First-principles data

| crystal | space group | case | method | remark | result |
|---|---|---|---|---|---|
| hexagonal GaN | - | O–Sn complex (O_N–Sn_Ga), minimum-energy configuration at every charge state | HSE06 hybrid DFT | not checked against measurements | lowest principal value of the elastic dipole (positive if it expands the crystal) (charge 0) 9.4 eV; middle principal value of the elastic dipole (positive if it expands the crystal) (charge 0) 9.7 eV; highest principal value of the elastic dipole (positive if it expands the crystal) (charge 0) 17.6 eV |
| monoclinic ZrO2 | - | Ge–Ta complex (Ge_Zr–Ta_Zr), charge 0, spin 1/2, about C1 symmetry, nucleus: O with 3 Zr at 2.09 to 2.18 Å, 2.54 Å from the atom with the most spin | r²SCAN on HSE06 geometries | this charge is never the stable one | quadrupole coupling eQVzz/h of ¹⁷O -1.29 MHz; net spin on the atom (in its Voronoi cell) 0.046 electrons |
| reaction Ru(cymene)(chd)* → Ru(cyclo[C(C(CH3)2)CHCHC(CH3)CHCH])(chd)* + H* on Ru(10-11) | - | chd: 1,3-cyclohexadiene, cymene: p-cymene | rev-vdW-DF2 | this method puts whole depositions too far uphill; an adsorbate's ring lies on the surface, and has nearly left its metal | reaction energy (each species adsorbed separately) -3.59 eV |
| oxygen vacancy near the interface of silicon (001) with Si2N2O | - | d = 0.3 Å from interface 1 into a-Si2N2O, local coordination 2 × Si | HSE06 hybrid DFT | one site in one model; the carrier is trapped on other atoms nearby | net spin moment (charge state +1) 1 μB; shortest distance across the vacancy, Si-Si (charge state +1) 2.86 Å; largest Hirshfeld spin of one atom, on Si (charge state +1) 0.22 μB |
| single Ni adatom at a close-packed step on the V(110) surface | - | - | transition-state theory on RPBE with PBEsol's prefactor | the same calculation in r2SCAN+rVV10 missed its lab check on barriers; the adatom is metastable, as it's lower once it enters or rearranges the surface | rate per path of descending the step by a hop (25 °C) 4.2e-07 s⁻¹; rate per path of descending the step by a hop (100 °C) 0.0025 s⁻¹; rate per path of descending the step by a hop (250 °C) 49 s⁻¹; rate per path of descending the step by a hop (400 °C) 12000 s⁻¹ |
| hexagonal VN (vanadium nitride) | #187 | solute Cd atoms, chemical potentials bounded by the elemental phases or spontaneous vacancy formation, competing compounds not considered | r2SCAN meta-GGA | not checked against measurements; a structure wasn't relaxed in its final electronic state | equilibrium activation energy of diffusion as an interstitial, from its most stable site (V-rich) 10.32 eV; equilibrium activation energy of diffusion as an interstitial, from its most stable site (N-rich) 13.03 eV |
| the first transition state in the aqueous cleavage of the Si-C bond of SiF3-CH2F (a cluster model of a low-k film, as made or after a plasma) by water | - | 3 further explicit waters, in pure water, associative path; at this point: Si-O forms and H transfer | B3LYP-D4/C-PCM | - | Si-C distance (bond to the leaving group) 1.869 Å; magnitude of the imaginary frequency 86 cm-1; Si-O distance (forming bond) 2.552 Å; angle between the forming bond and the bond to the leaving group 177 degrees |
| AlFI adsorbed on Al-terminated D023-ZrAl3(110) | - | - | rev-vdW-DF2 | - | net Bader charge on the adsorbate -0.72 e; work function change on adsorption (one adsorbate per 1.47 nm²) 0.29 eV; highest harmonic wavenumber of the adsorbate 485 cm-1 |
| GeSe2 (amorphous) | - | one Ne atom, bottleneck geometry for a single cell: centre to nearest atom of the empty glass 2.62 Å, shortest guest–glass separation Ne···Se 2.84 Å | PBE0-D3(BJ) on r²SCAN+rVV10 geometries | not checked against measurements; a learned potential made the glass | barrier to permeation (highest point of the easiest path through the glass, relative to the free gas) 0.39 eV; barrier to diffusion (highest point of the easiest path through the glass, relative to the lowest site) 0.47 eV |
| aqueous oxidation of the Si-Si bond of Si(NH2)3-SiH3 (a cluster model of silicon-rich nitride) by peracetic acid | - | microsolvated by 3 additional H2O, c(etchant) = 1 mol/L, oxidation in multiple steps | ωB97M-V/C-PCM//B3LYP-D4 | this method missed its lab check | Gibbs energy of the reactant complex relative to the separated reactants (25 °C) 32.1 kJ/mol; Gibbs energy of the first transition state relative to the separated reactants (Si-O forms, 25 °C) 46.2 kJ/mol; Gibbs energy of the intermediate relative to the separated reactants (adduct, 25 °C) -8.5 kJ/mol; Gibbs energy of the second transition state relative to the separated reactants (2 Si-O bonds form, Si-Si breaks and O-O breaks, 25 °C) 13.4 kJ/mol; Gibbs energy of the product complex relative to the separated reactants (25 °C) -588.3 kJ/mol |
| α-cristobalite SiO2(101) with 4.9 single silanols per nm² | - | band of the symmetric C-H stretch of CH3 bonded to Si (3 modes per cell) at the reacting site before the step O-SiMe3* + ZrCp(NMe2)3 → O-Zr(C5H5)(NMe2)2* + SiMe3(NMe2) (earlier: SiMe3(NMe2) binds at O-H and loses NMe2 as HNMe2), 1.6 nm² cell | DFT (PBEsol) | - | mean length of the stretching bonds 1.104 Å |
| bare Al(111) | - | ordered monolayer of the phosphonic acid C6H6F9O3P (R-PO(OH)2 → RPO3H* + ½ H2, R = 1H,1H,2H,2H-perfluorohexyl), 3.63 molecules per nm², 1 per cell | rev-vdW-DF2 | not checked against measurements | work function of the uncoated surface 4.25 eV |
| HfZrO4 | Pc | Sc on Hf's site next to W on Hf's site, polar orthorhombic phase, Hf and Zr in alternate (001) planes, charge 0, spin 1/2, about C1 symmetry, nucleus: Sc with 7 O at 2.06 to 2.49 Å, part of the defect, 3.57 Å from the atom with the most spin | HSE06 hybrid DFT | transition-metal guests' couplings missed their lab check | principal ⁴⁵Sc hyperfine value (smallest in size) 0.38 MHz; principal ⁴⁵Sc hyperfine value (middle in size) -0.64 MHz; principal ⁴⁵Sc hyperfine value (largest in size) -0.85 MHz; core-polarization part of the isotropic ⁴⁵Sc hyperfine coupling -0.11 MHz |
| Cl/NH-terminated β-Si3N4(0001) (6.0 Cl/nm², 6.0 NH/nm²) | - | etch step (*N)2SiCl2 + HCl(g) → (*N)SiCl3 + *NH (HCl breaking the Si-N back bond; once the site has reacted with 1 HCl; the site also has a dative bond to *NH2), supercell cross-section 1.50 nm² | r²SCAN+rVV10 | other bonds change too; the saddle covers only a later part of the step; charges from the smooth valence density | total Bader charge of the atoms that came from the gas (at the transition state) -0.06 e |
| cubic Sc2O3 | Ia-3 | N on O's site next to a vacancy of O, in its lowest form at each charge | r2SCAN meta-GGA | the supercell may bias an open shell's anisotropy; not checked against measurements | slope of the formation energy with tensile biaxial strain in the (001) plane (charge 0, minimum over orientations) -41 meV/%; slope of the formation energy with tensile biaxial strain in the (001) plane (charge 0, maximum over orientations) -27 meV/%; slope of the formation energy with tensile strain under uniaxial stress along [110] (charge 0, minimum over orientations) -32 meV/%; slope of the formation energy with tensile strain under uniaxial stress along [110] (charge 0, maximum over orientations) 0 meV/% |
| F2 adsorbed on W(110), with half a layer of O in threefold hollows (2×1) | - | coverage 0.88 per nm², reacted: split into 2 × F (on W), 1 F-F bond opened | r²SCAN+rVV10 | - | net Bader charge on the adsorbate's original atoms -1.44 e; work function change on adsorption 0.20 eV |
| amorphous ternary oxide containing indium and zinc in a mole ratio of 1 to 3 | - | Zn atom (bonded to 4 O; 3.66 Å from the defect) (the higher in coupling of 2 such) at interstitial H (charge +1; as a hydroxyl; nearest metals Zn at 2.3 Å, Zn at 2.4 Å, Zn at 2.5 Å, Zn at 2.8 Å and In at 3.3 Å) | LAK on r²SCAN geometries | such values missed their lab check; a learned potential made the glass; includes a lasting rearrangement of the glass | quadrupole coupling C_Q of ⁶⁷Zn 24.6 MHz |
| SiCl2OC(CH3)(CHC(CH3)(O))* → acac* + SiCl2* over ScSi(010), Sc/Si termination, axes c < a < b | - | acac: acetylacetonate | harmonic transition-state theory on rev-vdW-DF2 | this method missed its lab check on barriers; the barrier may be too low, as DFT didn't follow the whole path | log10 of the forward rate constant in s⁻¹ (200 °C) 5.2; log10 of the forward rate constant in s⁻¹ (300 °C) 6.7; log10 of the forward rate constant in s⁻¹ (400 °C) 7.8; log10 of the backward rate constant in s⁻¹ (300 °C, per site at unit coverages) 0.9 |
| TiN(111), with a full layer of O in the places of the next N | - | band of the skeletal bend at Ti bonded to three N and three O (mixed with the motion of the slab's own bonds; 5 modes per cell), 0.9 nm² cell | DFT (PBEsol) | not checked against measurements; an idealized termination; less sure, as it couples to atoms that were held | infrared intensity (per cell, field normal to the surface) 0.0 km/mol |
| cubic ZnTe (zinc telluride) | #216 | interstitial H atom (H_i), C3v-symmetric defect, net charge +1 | HSE06 at r²SCAN's lattice | - | bond length H-Te (at the defect, 64-site cell, one k-point) 1.670 Å |
| zinc blende GaP | - | Si–vacancy complex (Si_Ga–V_Ga), charge -1, spin 1/2, about C1 symmetry, nucleus: P with 4 Ga at 2.36 to 2.38 Å, 3.84 Å from the atom with the most spin, the lower in isotropic coupling's size of 2 such | DD-PBE0 on HSE06 geometries | the isotropic part lacks core polarization | isotropic ³¹P hyperfine coupling a 33.3 MHz; axial ³¹P hyperfine coupling b (A∥ = a + 2b) 17.0 MHz |
| alpha-AlF3 (01-12) slab with one surplus AlF3 formula unit on the surface | - | ligand transfer F* + AlCl3 → Cl* + AlFCl2, which hands Cl to the added Al atom (originally bonded to 5 F), 1.92 nm^2 surface supercell | RPBE//r²SCAN+rVV10 | not checked against measurements | energy of the most strongly bound state found (relative to the separated reactants) -1.46 eV; reaction energy (from the most strongly bound state found to the separated products) 1.55 eV |
| amorphous phase of In-Ga-Zn-O with 1:1:2 cation stoichiometry | - | Zn atom (bonded to 5 O at 2.02 to 2.31 Å), melt-quench model no. 8, without defects | r2SCAN meta-GGA | such values missed their lab check; a learned potential made the glass | quadrupole coupling C_Q of ⁶⁷Zn 22.6 MHz; field-gradient asymmetry η 0.48 |
| BCl3* on Rh(100) | - | - | optB88-vdW//rev-vdW-DF2 | the same calculation in rev-vdW-DF2 missed its lab check on binding energies | harmonic free energy of adsorption at 10 Pa (200 °C) -0.33 eV; harmonic free energy of adsorption at 10 Pa (300 °C) -0.08 eV; harmonic free energy of adsorption at 10 Pa (400 °C) 0.16 eV |
| 4H-SiC | - | Mg–vacancy complex (Mg_Si–V_Si), kk configuration on Si sites, total magnetic moment 1 μ_B for q = +1 and 0 μ_B for q = 0 | HSE06 hybrid DFT | the spin is unsure; may be a broken-symmetry spin state; the same atoms are lower as another defect | mass-weighted displacement ΔQ between the charge states (+1/0) 0.92 amu^½ Å; largest displacement of an atom between the charge states (+1/0) 0.12 Å |
| gas-phase dissociation NiMe2(cod)⁻ → NiMe(cod)⁻ (rearranged) + CH3 | - | cod: 1,5-cyclooctadiene | ωB97M-V//ωB97X-D3(BJ) | not checked against measurements; the double hybrid and the other functionals disagree | dissociation energy at 0 K 2.11 eV |
| amorphous ternary oxide containing indium and zinc in a mole ratio of 1 to 2 | - | Zn atom (bonded to 4 O; 3.84 Å from the defect) at interstitial H (charge -1; as a hydroxyl; nearest metals Zn at 2.4 Å, Zn at 2.4 Å, Zn at 2.4 Å, Zn at 2.4 Å and In at 2.5 Å) | r2SCAN meta-GGA | not checked against measurements; a learned potential made the glass; it may ionize in a larger cell; metals trap two of the electrons, and in HSE06 such forms are almost never as stable as charge +1; without the cell's charged background, about 0.2 eV higher per unit of positive charge; with the core hole its sign may differ | initial-state Zn 1s binding-energy shift (relative to its element's mean in the defect-free film) 0.10 eV; initial-state Zn 1s binding-energy shift (relative to the same atom without the defect) 0.40 eV |
| one CO molecule on free-standing monolayer h-BN with a 13-atom hole (the three rings about one B) whose 9 rim atoms each carry one H | - | in its physisorption well | r²SCAN+rVV10 | - | O-C bond length in the molecule 1.135 Å; largest displacement of an atom of the sheet 0.36 Å; net spin moment 0.00 μB |
| amorphous gallium zinc oxide (2:1 Ga:Zn) with one O replaced by N | - | site-averaged | HSE06 hybrid DFT | a learned potential made the glass; not checked against measurements, and a related check on crystals missed; the RPA puts such levels lower in energy | transition level below conduction band (+1/-1) 1.44 eV |
| initially clean Mo(110) surface with Cl at a coverage of 1.2 × 10¹⁴ cm⁻² | - | recoil ejection of Cl from the surface, single recoil event of 4.639 eV, outermost Cl knocked outward at 0° to the surface normal, 3 Cl-Mo bonds to the substrate, 0.84 nm² supercell at 0 K | r²SCAN molecular dynamics | - | magnetic moment within the Cl's atomic spheres (at 10.36 fs) 0.00 μB; magnetic moment within the Cl's atomic spheres (at 22.64 fs) 0.00 μB; magnetic moment within the Cl's atomic spheres (at 37.2 fs) 0.00 μB; magnetic moment within the Cl's atomic spheres (at 51.69 fs) 0.00 μB; magnetic moment within the Cl's atomic spheres (at 72.54 fs) 0.00 μB; magnetic moment within the Cl's atomic spheres (at 97.24 fs) 0.00 μB |
| hydroxylated α-Al2O3(0001) surface with 15.3 bridging OH groups per nm² | - | O atom (in a molecule with no bond to the surface; bonded to H and C; accepting an H bond from O, donating an H bond to O) of intact adsorbed 2,2,6,6-tetramethyl-3,5-heptanedione (enol), adsorbed at an areal density of 0.73/nm² | r²SCAN on r²SCAN+rVV10 geometries | - | Bader charge of O (ground state) -1.24 e; Bader charge of O (with the core hole, counting its charge) -0.79 e; adsorbate's gain of Bader electrons with the core hole (which overstates the charge transfer) 0.07 |
| isolated Cl atom on free-standing 1L h-BN with a hexagonal six-atom pore whose 6 rim atoms are each bonded to one H | - | - | transition-state theory on rev-vdW-DF2 on r²SCAN+rVV10 geometries | not checked against measurements; rough, by a factor of ten or more; no tunnelling | log10 of the rate of crossing the barrier through the sheet in s⁻¹ (from where it lands, 25 °C) 0.7; log10 of the rate of crossing the barrier through the sheet in s⁻¹ (from where it lands, 400 °C) 7.5 |